Computed values

## underdense amorphous InGaZnO₄ of density 5.53 g/cm³, Zn atom (bonded to 4 O at 1.92 to 2.22 Å), defect-free, quenched sample 2
r2SCAN meta-GGA results
remark: such values missed their lab check; a learned potential made the glass
C_Q(⁶⁷Zn): -26.2 MHz
EFG tensor asymmetry: 0.81